crystal	symmetry	case	functional	remark	ionisation energy [eV]
ZrCuGaSe3	Cmcm	(110) slab, 10.8 Å thick film	HSE06	-	5.47
CsHgBrI2	P21/m	(010) slab, 10.1 Å thick film	HSE06	-	6.65
Mg2GeSi2O8	C2/m	(001) surface, 15.2 Å film	optB88-vdW	-	6.75
KGaPo2	I4/mcm	(100) slab, 8.7 Å thick film	HSE06	-	5.44
Bi2Sb4STe8	Cm	sheet, 2 layers	rVV10	-	5.12
chalcopyrite CuBSe2	-	(110) slab, 9.3 Å thick film	r²SCAN+D3(BJ)-ATM	-	5.26
CaLa2ThN4	I4/mmm	(100) slab, 5.1 Å thick film	PBEsol	-	2.61
LaBiO2Se	P21/m	(010) slab, 8.1 Å thick film	r2SCAN	-	4.39
tetragonal bismuth chloride oxide	P4/nmm	2D form, 2-layer-thick film	rev-vdW-DF2	-	7.65
CdSnO3	P21/m	(010) surface, 11.4 Å film	PBEsol	-	6.02
ScInN2	Pmc21	(010) surface, 6.1 Å film	PBEsol	-	5.32
Sn3Se2S4	-	sheet	HSE03	-	6.96
FeAs4	C2/m	(010) surface, 11.2 Å film	HSE12s	-	5.15
NbAsO5 (niobium oxide arsenate)	P4/n	(100) slab, 6.6 Å thick film	MS0	-	8.35
W2SnS4Se2	-	neutral W monovacancy (next to 3 S and 3 Se) in a sheet, 27 atoms/cell	PBEsol	doubtful	5.42
LiRhS2	P-3m1	(10-10) slab, 6.2 Å thick film	TASK	-	5.67
ordered Mg0.4Zn0.6S0.8Se0.2	I-4m2	(100) slab, 7.8 Å thick film	HSE06	-	6.62
ordered In0.6Ga0.4P0.8Sb0.2	Cm	(010) slab, 6.2 Å thick film	PBEsol	-	5.16
K2NaIrH6	Fm-3m	(110) slab, 5.7 Å thick film	HSE06	-	4.74
BaVF6	R-3m	(11-20) slab, 7.4 Å thick film	HISS	-	9.70
ZnSnAsSb	Cc	(010) slab, 4.3 Å thick film	PBEsol	-	4.87
Hf2CN4	P-3m1	(10-11) surface, 11.3 Å film	PBEsol	-	5.60
LaTaN2O	Pmc21	(010) slab, 11.3 Å thick film	PBEsol	-	4.96
ordered In0.4Ga0.4Al0.2N	C2	(100) slab, 3.7 Å thick film	HSE06	-	5.58